Computed values

When Au7 Cd1 [P-6m2] is calculated with DFT (r2SCAN), the B_0 is 142 GPa.

When Ge2 Ir3 Rh1 Si2 [Pm] is calculated with DFT (r2SCAN), the B_0 is 193 GPa.

When Al2 H2 Sr1 [P-3m1] is calculated with DFT (r2SCAN), the B_0 is 45 GPa.

When C1 N1 Np1 Th1 [P4/nmm] is calculated with DFT (r2SCAN), the B_0 is 161 GPa.

We ran DFT (r2SCAN) on KGd2Cl4F3 [Cmmm] and found that its B_0 is 48 GPa.

When O3 Tl1 U1 [Fd-3m] is calculated with DFT (r2SCAN), the B_0 is 97 GPa.

We ran DFT (r2SCAN) on Ca1 Cu2 O2 [I4_1/amd] and found that its B_0 is 92 GPa.

When ZnZrF6 [R-3] is calculated with DFT (r2SCAN), the B_0 is 13 GPa.

We ran DFT (r2SCAN) on Ni2MnGe [Pmma] and found that its B_0 is 170 GPa.

When O3 U1 [P6_3/mmc] (non-spin-polarized) is calculated with r²SCAN+U, the B_0 is 172 GPa.

When Pd6 Si1 Sn2 [P-62m] is calculated with DFT (r2SCAN), the B_0 is 156 GPa.

When GdHfRe4 [P63mc] is calculated with DFT (r2SCAN), the B_0 is 240 GPa.

When In1 Li1 [Fd-3m] is calculated with DFT (r2SCAN), the B_0 is 40 GPa. Experiment gives In1 Li1 (Fd-3m) a bulk modulus of 47 GPa.

When ReO2 [Pbcn] (no spin) is calculated with DFT (r2SCAN), the B_0 is 305 GPa.

When KBi [P21/c] is calculated with r²SCAN+rVV10, the B_0 is 15 GPa.

We ran DFT (r2SCAN) on B4 Ca1 Co3 Mn1 [P-1] and found that its B_0 is 186 GPa.